DFT results

PBEsol ΔSCF on r2SCAN+rVV10 geometries gives a Cl atom (in Cl2P; bonded to P, and to Hf of the surface; one of 2 alike) of reacted PCl3 (split into Cl2P (on Hf and O) and Cl (on Hf)) on bare monoclinic HfO2(-111) (coverage 0.76 per nm²) (remark: its lab check passed, but had no case like this; other products may be lower) a Cl 2p3/2 binding energy (referenced to the vacuum level of the adsorbate-free surface, calibrated to one measured line) of 204.89 eV.